Computed values

Al$_{2}$GeS in I-42d, no. 122; mBJ; median optical transition energy 4.438 eV